Calculations on orthorhombic NH4Cl3 (space group Pnma) with DFT-HSE06 yield a theoretical electronic band gap of 4.08 eV.
Calculations on rhombohedral TlBiSe2 (space group R-3m) with DFT-HSE06 yield a theoretical electronic band gap of 0.50 eV.
With DFT-r2SCAN, we obtain for tetragonal HoAlGeO (space group P4/nmm) (remark: 4f levels left out) a theoretical electronic band gap of 0.28 eV.
Calculations on tetragonal HgAl2Te4 (space group I-4) with DFT-HSE06 yield a theoretical electronic band gap of 1.93 eV.